Within HSE06+BSE, LiC2HO2 (P-1) is found to have a binding energy of the lowest zero-momentum exciton of 2.685 eV. Within PBEsol, Ni2ZnGe (P4/mmm) is found to have a lowest zone-centre optic mode frequency (negative when imaginary) of 81.33 cm-1. Within HSE06, half-Heusler LuNiSb (F-43m) (at 12 GPa) is found to have a calculated energy gap of 0.4 eV. Within PET-MAD-S 1.6 (machine-learned potential), tetragonal ordered Ba0.75Ca0.25 (P4/mmm, tetragonal) is found to have a V/N of 58 A^3/atom. trigonal InGeSbS (P3m1, trigonal) (lattice parameters set to InGeAsS values) was studied in rev-vdW-DF2, where its lowest zone-centre optic mode frequency (negative when imaginary) equals 41.97 cm-1. Within r²SCAN, CdSe (Fm-3m) (+2% biaxial strain in the (001) plane, other dimensions held) is found to have a D(E) averaged from about 0.2 eV below to about 0.2 eV above E_F of 0.168 states/eV per atom, an average Fermi velocity of 2.989 10⁵ m/s, a strain-induced change in total energy of 8.677 meV atom⁻¹ and an average in-plane stress (tensile positive) of 2.849 GPa. tetragonal ordered Ga0.2Al0.8As (I-4, tetragonal) was studied in PBEsol, where its ΔH_f equals -0.4 eV atom⁻¹. Within WC, rhombohedral LaNiZnAl (R3m, rhombohedral) is found to have a calculated energy gap of 0.0 eV. orthorhombic BaPtAs2 (Cmcm, orthorhombic) was studied in HSE06, where its D(E) averaged from about 0.2 eV below to about 0.2 eV above E_F equals 0.253 states/eV per atom. Within PET-OMAD-S (machine-learned potential), triclinic Ga6N2SbAs3 (P1, triclinic) is found to have an isotropic aggregate V_S of 2.860 km s⁻¹ and a Θ_D (elastic) of 354.8 K. Within r²SCAN, monoclinic GaAl4BAs6 (Cm, monoclinic) is found to have a hole effective mass (harmonic mean over directions) of 0.248 m0. monoclinic TiPt2Se5Te (Cm, monoclinic) was studied in rVV10, where its lowest zone-centre optic mode frequency (negative when imaginary) equals 35.75 cm-1. Within PBEsol, Cd4SSeTe2 (P3m1) (remark: without LO-TO splitting) is found to have an ω_max(Γ) of 265 cm-1. Within r²SCAN+D3(BJ)-ATM, orthorhombic HfNb2TaC4 (Pmmm, orthorhombic) (lattice parameters set to TiNb2TaC4 values) is found to have a D(E) averaged from about 0.2 eV below to about 0.2 eV above E_F of 0.322 states/eV per atom. hexagonal YZn3N3 (P63/mmc, hexagonal) was studied in r²SCAN, where its ΔH_f equals -0.6 eV atom⁻¹. Within r²SCAN, cubic MgZrRhCu (F-43m, cubic) is found to have a V/N of 16 A^3/atom. tetragonal CaGaAlS4 (P4/nbm, tetragonal) was studied in PET-OMAD-S (machine-learned potential), where its elastic constant C44 equals 23.16 GPa, its Poisson's ratio ν_H in the Hill approximation equals 0.240, its polycrystalline longitudinal elastic wave velocity v_l equals 4.987 km s⁻¹, its isotropic aggregate V_S equals 2.917 km s⁻¹ and its Θ_D (elastic) equals 347.8 K. Within r²SCAN, tetragonal La2Ag (I4/mmm, tetragonal) (remark: doubtful) is found to have a D(E) averaged from about 0.2 eV below to about 0.2 eV above E_F of 1.264 states/eV per atom. Within HLE17, monoclinic ordered Mg0.5Hg0.5O (C2/c, monoclinic) is found to have a hole effective mass (harmonic mean over directions) of 1.413 m0. Within HSE06, Ba4Cu2AsP (P2/m) is found to have a calculated direct band gap of 1.193 eV. Within evGW0@r²SCAN, rhombohedral CaY2SnO6 (R3, rhombohedral) (+3% equibiaxial strain in (10-10)) is found to have a calculated direct band gap of 5.665 eV. Zr4Fe2Pt2Bi3Sb (C2) was studied in HSE06, where its calculated direct band gap equals 1.615 eV. Within r²SCAN, orthorhombic TiSiO4 (C2221, orthorhombic) (lattice parameters set to SnSiO4 values) is found to have an average nearest-neighbor distance of 1.651 Å and an average distance from the Ti site to its 4 nearest neighbors of 1.804 Å. AcAgOSe (P4/nmm) was studied in PBEsol, where its ΔH_f equals -2.0 eV atom⁻¹.